AlZn2SbS2 (Cmc2_1); DFT-r2SCAN; density 4.23 g/cm³; energy above competing phases 37 meV/atom; cohesive energy 3.21 eV/atom
GaPd5As (P4/mmm); DFT-r2SCAN; formation energy -0.51 eV/atom
Zn5(CN2)4(OH)F (Imm2); DD-r2SCANH with spin-orbit coupling; theoretical band gap 5.58 eV
Cu9Al3Ge (P-43m); DFT-PBEsol; net magnetic moment 0.00 μB/atom